First-principles data

- TiN(100) (clean surface), reaction Ru(tmm)(CO)3 → Ru(tmm)(CO)2* + CO* (Ru(tmm)(CO)3 = tricarbonyl(trimethylenemethane)ruthenium) at a full inhibitor layer of iodoethane (bound by EtI → C2H5* + I*; 1.7 per nm²), 1.78 nm² surface unit cell, gas-phase pressure of 10 Pa: transition-state theory on rev-vdW-DF2//r2SCAN+rVV10 (remark: not checked against measurements; an unconfirmed saddle; its electronic state is in doubt; with estimated vibrations) Arrhenius activation energy at 250 °C, relative to the adsorbed state 1.14 eV, log10 of the rate constant from the adsorbed state in s⁻¹ at 250 °C 2.1, log10 of the gross forward rate per site in s⁻¹ at 250 °C, not corrected for the reverse reaction -2.7
- amorphous Si3N4 with 4.3 NH2 and 4.3 NH per 100 Å² of surface, tetrakis(dimethylamido)hafnium adsorbed on a full inhibitor layer of octylphosphonic acid (bound by OctPO3H2 + NH2* → PC8H18O3* + NH3; 4.3 per nm²), less one molecule per cell,, 1.16 nm² surface unit cell, gas-phase pressure of 10 Pa: transition-state theory on rev-vdW-DF2//r2SCAN+rVV10 (remark: not checked against measurements; one patch of a glass that a learned potential made; the reference layer relaxed to a lower form; the slab has a lower form; with estimated vibrations) log10(θ) at adsorption-desorption equilibrium for the intact molecule, 250 °C, reactions ignored -10.3
- clean (0001) surface of ruthenium, tricarbonyl(trimethylenemethane)ruthenium adsorbed on a full inhibitor layer of 1-hexene (bound by BuCHCH2 → C6H11* + ½ H2; 4.4 per nm²), 1.57 nm² surface unit cell, gas-phase pressure of 10 Pa: transition-state theory on rev-vdW-DF2//r2SCAN+rVV10 (remark: not checked against measurements; with estimated vibrations) log10(θ) at adsorption-desorption equilibrium for the intact molecule, 250 °C, reactions ignored -10.3
- OH-terminated amorphous Al2O3 (7.2 OH nm⁻²), reaction [C6H5N]H* + ZnEt2 → [C6H5N]ZnEt* + C2H6 (ZnEt2 = diethylzinc) at a full inhibitor layer of aniline (bound by aniline + OH* → C6H6N* + H2O; 4.5 per nm²), less one molecule per cell,, 1.11 nm² surface unit cell, gas-phase pressure of 10 Pa: transition-state theory on r2SCAN+rVV10 (remark: not checked against measurements; an unconfirmed saddle; crowded by its periodic images; one patch of a glass that a learned potential made; the slab has a lower form; with estimated vibrations) log10 of the first-order pre-exponential factor for reaction of the adsorbed species in s⁻¹ at 250 °C 10.8, log10 of the rate constant from the adsorbed state in s⁻¹ at 250 °C -1.8
- OH-terminated amorphous HfO2 (6.7 OH nm⁻²), reaction Hf(NMe2)4 → HfC8H24N4(H)* (in which the surface's O-H bond parts, with what it took from the surface in brackets; Hf(NMe2)4 = tetrakis(dimethylamido)hafnium) at a full inhibitor layer of dichlorodimethylsilane (bound by SiMe2Cl2 + H* → SiC2H6Cl* + HCl; 3.3 per nm²), less one molecule per cell,, cell footprint 1.19 nm²: ωB97M-V//r2SCAN+rVV10 (remark: not checked against measurements; a product has no bond to the surface, and might desorb; one patch of a glass that a learned potential made) ΔEr for forming the adsorbed products from the non-interacting reactants -0.69 eV
- bare W(110), (cyclopentadienyl)tris(dimethylamido)zirconium adsorbed on a full inhibitor layer of aniline (bound by aniline → C6H6N* + ½ H2; 2.7 per nm²), less one molecule per cell,, 1.48 nm² cell: transition-state theory on r2SCAN+rVV10 (remark: not checked against measurements; with estimated vibrations) activation energy of non-dissociative desorption at 250 °C (Arrhenius) 1.85 eV, log10 of the prefactor of molecular desorption in s⁻¹ at 250 °C 24.1, common logarithm of k_des in s⁻¹ for the molecularly adsorbed species leaving intact at 150 °C 2.1, common logarithm of k_des in s⁻¹ for the molecularly adsorbed species leaving intact at 250 °C 6.3, common logarithm of k_des in s⁻¹ for the molecularly adsorbed species leaving intact at 350 °C 9.2
- amorphous WO3 surface bearing 4.1 OH groups per square nanometer, a model of the native oxide on W metal, tricarbonyl(trimethylenemethane)ruthenium adsorbed on a full inhibitor layer of 3-hexyne (bound by hexyne + H* → C6H11*; 2.7 per nm²), cell footprint 1.46 nm²: rev-vdW-DF2//r2SCAN+rVV10 (remark: not checked against measurements; one patch of a glass that a learned potential made) molecular ΔE_ads (negative for binding) -0.58 eV
- clean (100) surface of copper, inhibitor layer of butanethiol (bound by BuSH → C4H9S* + ½ H2), cell footprint 1.01 nm²: rev-vdW-DF2//r2SCAN+rVV10 (remark: r2SCAN+rVV10 missed its lab check on layers' densities and losses) saturation density of molecules, until sites are exhausted or further molecules bind over 1.3 eV more weakly than the first 5.9 molecules per nm²
- La2O3(0001) (hexagonal, hydroxylated, 10.0 OH/nm²), reaction O-H* + HfCp(NMe2)3 → O-Hf(C5H5)(NMe2)2* + HNMe2 (HfCp(NMe2)3 = (cyclopentadienyl)tris(dimethylamido)hafnium), cell footprint 1.20 nm²: r2SCAN+rVV10 (remark: this method missed its lab check on barriers; includes a rearrangement of the surface; the slab has a lower form; the surface has many forms, and lower ones may exist) activation energy from the adsorbed state 0.29 eV
- bare β-Mo2N(001), reaction SiMe3(NMe2) → C5H14NSi* + H* (by C-H scission, on the surface's metal atoms; SiMe3(NMe2) = (dimethylamino)trimethylsilane), cell footprint 1.44 nm²: r2SCAN+rVV10 (remark: not checked against measurements; r2SCAN+rVV10's magnetism here may be an artefact; the slab has a lower form) ΔEr for forming the adsorbed products from the non-interacting reactants -2.07 eV
- hydroxylated monoclinic ZrO2(-111), with 4.5 bridging OH per nm², carrying the product of O-H* + MoO2(acac)2 → O-MoO2(acac)* + Hacac, reaction MoO2(acac)* + H2 → MoHO2* + Hacac, 1.33 nm² surface unit cell, gas-phase pressure of 10 Pa: transition-state theory on rev-vdW-DF2//r2SCAN+rVV10 (remark: not checked against measurements) lg(r_net / s⁻¹) per site, competing pathways excluded, T = 150 °C -13.4, lg(r_net / s⁻¹) per site, competing pathways excluded, T = 250 °C -10.3, lg(r_net / s⁻¹) per site, competing pathways excluded, T = 350 °C -8.2, lg(r_net / s⁻¹) per site, competing pathways excluded, T = 450 °C -6.7
- NiAl(110) (clean surface), tetrakis(ethylmethylamido)hafnium adsorbed, cell footprint 0.92 nm²: rev-vdW-DF2//r2SCAN+rVV10 (remark: not checked against measurements; crowded by its periodic images) molecular ΔE_ads (negative for binding) -1.97 eV